DFT results

[GW (G0W0@r²SCAN)] Be2Si2C3 [P4_2/nmc, tetragonal]: calculated E_gap = 1.93 eV
[HSE06] Cu6Mg4TaAsO12 [C2/m, monoclinic]: calculated E_gap = 2.73 eV
[HSE06] Zn2SiSe4 [I-4, tetragonal]: calculated E_gap = 2.82 eV
[HSE06] Mg4HfSn4GeF30 [P1, triclinic]: calculated E_gap = 4.72 eV
[HSE06] BaIr2P2 [P3221]: calculated E_gap = 0.47 eV
[HSE06] Sr3Cl2F4 [I4/mmm, tetragonal]: calculated E_gap = 7.55 eV
[HSE06] silicon(IV) sulfide [C2/c, monoclinic]: calculated E_gap = 4.15 eV
[DD-r²SCANH with spin-orbit coupling] BiAlWO6 [P31c, trigonal]: calculated E_gap = 3.56 eV